When Ta3Mo5 (Amm2) is calculated with r2SCAN+SOC, the volume is 16.4 Å³/atom.